Computed values

In<sub>2</sub>Mn<sub>3</sub>F<sub>8</sub> (space group C2/m, no. 12) by r2SCAN+U+rVV10 -> mean electron mass 1.10 m_e
SnSrN<sub>2</sub> (space group I-42d, no. 122) by r²SCAN -> mean electron mass 0.27 m_e